Simulation summary

r2SCAN meta-GGA gives Pb3Sn2Se2Te3 (C2/m) a shortest distance between two atoms of 3.011 Å.
HSE06 hybrid DFT predicts that RbPO3 (P21/c) has a shortest distance between two atoms of 1.483 Å.
DFT (PBEsol) gives M'-DyTaO4 (remark: not the ground state) a shortest distance between two atoms of 1.873 Å.
HSE06 hybrid DFT predicts that ordered CdS0.2Se0.4Te0.4 (Cm) has a shortest distance between two atoms of 2.565 Å.
r2SCAN meta-GGA predicts that CoAg3Cu2 (C2/m) has a shortest distance between two atoms of 2.496 Å.
r2SCAN meta-GGA gives W3Al8 (C2/m) a shortest distance between two atoms of 2.562 Å.
r2SCAN meta-GGA gives Ba5Mg4In4 (C2/m) a shortest distance between two atoms of 2.977 Å.
DFT (PBEsol) gives FePdSb4 (P2_1/c) a shortest distance between two atoms of 2.465 Å.
HSE06 hybrid DFT gives ordered Mg0.25Cd0.75S0.25Se0.75 (Cm) a shortest distance between two atoms of 2.476 Å.
r2SCAN meta-GGA predicts that CoCr2Te4 (C2/m) has a shortest distance between two atoms of 2.700 Å.
r2SCAN meta-GGA predicts that Au2Ag3 (C2/m) has a shortest distance between two atoms of 2.890 Å.
r2SCAN meta-GGA gives Cu2ZnSnSeTe3 (Cm) a shortest distance between two atoms of 2.424 Å.